| crystal | symmetry | system | method | result | experiment |
|---|---|---|---|---|---|
| ZrCuSn | P6_3mc | - | phonons alone in r2SCAN, at 300 K | electron mean free path at 300 K 6.1 nm | - |
| Y2MgAu2 | P4/mbm | - | GGA-PBE | net magnetization 0.00 μ_B/atom | - |
| Lu2PtI2 | R-3m | - | r2SCAN+rVV10 | ρ_calc 8.78 g cm⁻³; E_hull (compound itself excluded from the hull) 51 meV per atom; cohesive energy per atom 4.95 eV per atom; density of states at the Fermi level 0.24 per eV per atom | - |
| Mg2PtP | P63/mmc | wavelength: 633, thickness: 10 | PBEsol, for the best-conducting or the mean polarisation | lowest plasmon energy for the electric field along the most conductive direction or averaged over directions 18.17 eV | - |
| Ti2WMoS10 | Pmn2_1 | - | rev-vdW-DF2 | calculated E_gap 0.18 eV | - |
| AcSn2 | Cmcm | - | GGA-PBE | E_form -0.56 eV per atom | - |
| Na6Ga19N18 | P3m1 | - | r²SCAN | spectral width of the transparent region above the lowest plasmon frequency 0.79 eV; hyperbolic bandwidth 0.34 eV; metric chroma (C*) 35; lightness index L* 32; a* (redness/greenness) 35; b* color value (+ yellow, − blue) -4 | - |
| LiBO2 | Pnma | - | r²SCAN | E_form -2.54 eV per atom | LiBO2 (P21/c): formation enthalpy = -1032.2 kJ/mol (298.15 K) |
| Sb2O3 | Pccn | - | HSE06 | optical permittivity ε_opt 4.26; lowest zone-center optical phonon frequency 18 1/cm; highest phonon frequency at Γ with the non-analytical term correction 745 1/cm | - |
| SrPb2Cl6 | P-62m | - | vdW-DF-cx | E_form -1.76 eV per atom | - |
| Tl4Al3Si3O12Cl | P-43n | temperature: 300 | r²SCAN | max. principal κL (300 K, BTE, r2SCAN) 1.38 W/mK; directionally averaged lattice thermal conductivity κl at 300 K for a monoisotopic composition (Peierls–Boltzmann equation, r2SCAN) 1.38 W/mK; proportion of heat-carrying phonon scattering due to four-phonon interactions in an r2SCAN BTE calculation at 300 K 12 %; phonon MFP at 50% of cumulative κL at 300 K from the Boltzmann transport equation with r2SCAN 2.5 nm | - |
| BiCl3 | P-3 | - | r2SCAN+rVV10 | net magnetization 0.00 μ_B/atom | - |